First-principles data

cubic CaCl2 (calcium chloride) (#205); r2SCAN+rVV10; E_f: -2.79 eV/atom [experimental value: CaCl2 (Pnnm): formation enthalpy -190 kcal/mol]
CaCu5-type YCu5; r2SCAN meta-GGA; E_f: -0.20 eV/atom
triclinic CuHg3Te2I3 (#1); the Wannier-Mott model (on r2SCAN's masses and permittivity); effective Bohr radius of the Mott-Wannier exciton: 35.6 angstrom; Wannier–Mott exciton Rydberg energy Ry*: 0.026 eV
L12 TiAl3 (Pm-3m); r2SCAN meta-GGA; r2SCAN plasma frequency: 6.02 eV; ρ(300 K) for 8 nm × 8 nm wire from r2SCAN: 22.6 μΩ cm; phonon contribution to the resistivity at 77 K (Ziman formula, r2SCAN meta-GGA): 0.86 μΩ cm; temperature coefficient of the phonon-limited resistivity at room temperature in r2SCAN: 0.408 % per K; τ_Drude (300 K, r2SCAN): 12.5 fs; maximum-to-minimum directional resistivity ratio from the r²SCAN functional: 1